Computed values

Calculations on Na$_{2}$BiAtO$_{6}$ in P2$_{1}$/c, no. 14 with DFT (r2SCAN) yield a 2p orbital population per O atom (occupied states) of 5.0 and a centroid of the occupied O 2p PDOS (E$_{VBM}$ = 0) of -2.45 eV. Calculations on Ti$_{4}$CSb$_{2}$ in Pbam, no. 55 with DFT (r2SCAN) yield a 5p orbital population per Sb atom (occupied states) of 3.7 and a Sb 5p-band center vs. E$_{F}$ (occupied states) of -3.69 eV. Calculations on Pb$_{2}$MnReO$_{6}$ in C2/m, no. 12 with r²SCAN+U yield a 6s orbital population per Pb atom (occupied states) of 1.9, a Pb 6s-band center vs. E$_{F}$ (occupied states) of -7.71 eV, a 6p orbital population per Pb atom (occupied states) of 0.9, a Pb 6p-band center vs. E$_{F}$ (occupied states) of -5.32 eV, a 3d orbital population per Mn atom (occupied states) of 5.2 and a Mn 3d-band center vs. E$_{F}$ (occupied states) of -3.47 eV. With DFT (r2SCAN), we obtain for MgTaMn$_{4}$ in F-43m, no. 216 a 5d orbital population per Ta atom (occupied states) of 4.3, a Ta 5d-band center vs. E$_{F}$ (occupied states) of -2.07 eV, a 3d orbital population per Mn atom (occupied states) of 5.9 and a Mn 3d-band center vs. E$_{F}$ (occupied states) of -2.34 eV. With DFT (r2SCAN), we obtain for Fe6NiRh5 in Immm a 3d orbital population per Fe atom (occupied states) of 6.4, a Fe 3d-band center vs. E$_{F}$ (occupied states) of -3.91 eV, a 3d orbital population per Ni atom (occupied states) of 8.9, a Ni 3d-band center vs. E$_{F}$ (occupied states) of -2.18 eV, a 4d orbital population per Rh atom (occupied states) of 8.4 and a Rh 4d-band center vs. E$_{F}$ (occupied states) of -3.36 eV. With DFT (r2SCAN), we obtain for La$_{4}$CO$_{3}$ in P2/c, no. 13 a 2p orbital population per O atom (occupied states) of 4.8 and an O 2p-band center vs. E$_{F}$ (occupied states) of -4.89 eV. Calculations on Sc$_{5}$Zr$_{5}$Ga$_{6}$ in Amm2, no. 38 with DFT (r2SCAN) yield a 4p orbital population per Ga atom (occupied states) of 2.7 and a Ga 4p-band center vs. E$_{F}$ (occupied states) of -1.64 eV. With DFT (r2SCAN), we obtain for Pt$_{14}$CuGe in Cmmm, no. 65 a 4p orbital population per Ge atom (occupied states) of 2.7 and a Ge 4p-band center vs. E$_{F}$ (occupied states) of -5.09 eV.